DFT results

PBE0-D3(BJ)//ωB97X-D3(BJ) gives the gas-phase dissociative ionization e⁻ + GaH2(NMe3) → GaH2 + NMe3⁺ + 2 e⁻ (remark: not checked against measurements) an E_th (thermochemical, 0 K) of 8.47 eV.
HSE06 ΔSCF on r2SCAN+rVV10 geometries predicts that a C atom (in C4H10Ga; bonded to 2 H, C and Ga; one of 2 alike) of reacted GaEt3 (split into C4H10Ga (on O) and C2H5 (on Si)) on dehydrated a-SiO2 surface carrying free OH groups (1.4 per nm²) alongside strained, exposed Si atoms (adsorbed at an areal density of 0.69/nm²) (remark: its lab check passed, but had no case like this; one small patch, and a learned potential made the glass; the surface is metastable, as it has a lower form; other products may be lower) has a C 1s binding energy (referenced to the vacuum level of the adsorbate-free surface, calibrated to one measured line) of 289.59 eV.
LDA gives polar orthorhombic (Pca21) HfO2 with Sn on 6.25% of the cation sites and uncompensated vacancies on 3.12% of the O sites (stress-free, one quasi-random Hf30Sn2O62 cell, single domain, axis 1 the long one and 3 along the polarization as counted from fluorite) (remark: not checked against measurements) a piezoelectric modulus e33 of -1.36 C m⁻², a piezoelectric modulus e31 of -1.41 C m⁻², a piezoelectric modulus e32 of -1.57 C m⁻², a piezoelectric modulus e15 of -0.22 C m⁻² and a piezoelectric modulus e24 of 0.62 C m⁻².
r2SCAN + one-dimensional multiphonon theory with HSE06 coupling gives the Pt_Si–Na_i pair in diamond cubic silicon (#227) (spin-polarized, total moment 0 μB at charge state +1 and 1 μB at charge state 0) (remark: the spin is unsure; the carrier changes its orbital on the way; from an extrapolated curve; other routes probably dominate; such values missed their lab check badly, and real capture can be far faster) an electron trapping cross-section at 300 K, direct multiphonon mechanism, trap charge +1 before capture of 8.8e-19 cm².
RPBE + defect scattering theory predicts that Cl substituting for Si in an off-center position in lanthanum disilicide (#141) (remark: not checked against measurements) has an orientationally averaged specific residual resistivity (dilute limit) of 28.5 μΩ cm per at.%.
RPA@PBEsol//r2SCAN+rVV10 gives EtSH adsorbed on hydroxylated α-Al2O3(0001), with 15.3 bridging OH per nm² (coverage 0.73 per nm², intact) (remark: not checked against measurements) an electronic adsorption energy ΔE_ads, exothermic negative of -0.35 eV.
rev-vdW-DF2 predicts that CH3O(ads) on Cu(111) (0.9 nm² of surface per periodic cell) (remark: a forced packing, past saturation) has an adsorbate formation energy, averaged over all adsorbates at 12.2/nm², with respect to CH4(g), H2O(g) and H2(g) of 1.87 eV.
harmonic transition-state theory on optB88-vdW//rev-vdW-DF2 gives the reaction SiI4* → SiI3* + I* on Co/Si-terminated CoSi(100) (remark: the same calculation in rev-vdW-DF2 missed its lab check on barriers; an adsorbate has partly split; further bonds break past the saddle) a base-10 logarithm of the forward reaction rate constant in s⁻¹ at 200 °C of 12.1, a base-10 logarithm of the forward reaction rate constant in s⁻¹ at 300 °C of 12.2 and a base-10 logarithm of the forward reaction rate constant in s⁻¹ at 400 °C of 12.2.
LAK with a full core hole on r2SCAN geometries predicts that an O atom (neighbours In at 2.13 Å (which has 5 O), In at 2.16 Å (6 O), In at 2.22 Å (5 O), In at 2.31 Å (6 O)) in In-Ga-O in the amorphous phase (In:Ga at. ratio 3:1) (no defects, quench #3, broadening = 1 eV, energy calibrated to expt. ZnO peak) (remark: such values missed their lab check; a learned potential made the glass) has a rising-edge energy at 0.25 Mb in the O K-edge absorption spectrum of 531.65 eV, an O K-edge XAS centroid (528–548 eV) of 538.16 eV, a position of the 1st of 3 absorption peaks at the O K edge of 533.2 eV, an O K-edge NEXAFS peak energy (2nd peak out of 3) of 539.1 eV and a photon energy at the 3rd of 3 O K-edge absorption maxima of 546.2 eV.
HSE06 on r2SCAN geometries predicts that an O atom (bonded to 2 In and 2 Zn; 3.48 Å from the defect) at an O vacancy (charge +2; the missing O was bonded to 3 In and 1 Zn; nearest metals Zn at 2.1 Å, In at 2.2 Å, In at 2.5 Å, In at 2.7 Å and Zn at 3.4 Å) in In-Zn-O in the amorphous phase (In:Zn at. ratio 1:1) (remark: such values missed their lab check; a learned potential made the glass) has a ¹⁷O QCC (C_Q) of -1.45 MHz.
BEEF-vdW on rescaled rev-vdW-DF2 geometries predicts that the B_Rh defect 4.3 Å below the Rh(111) surface (optimized geometry has B off its nominal site) (remark: the same calculation in rev-vdW-DF2 missed its lab check on pure metals) has a ΔE for host + BH3(g) → host with B in place of one Rh + 3/2 H2(g) + Rh(s) of 0.34 eV.
r2SCAN+rVV10 gives polar orthorhombic ZrO2 (space group 29) with a cation-site Ti fraction of 6.25% (in-plane lattice fixed to the polar phase's (001) plane at -3% biaxial strain, most stable orientation of this phase, one Zr30Ti2O64 special quasirandom structure) (remark: not checked against measurements) a minimum pseudocubic lattice parameter of 4.889 Å, an intermediate pseudo-cubic cell parameter of 5.106 Å and a largest of the three pseudocubic cell lengths of 5.313 Å.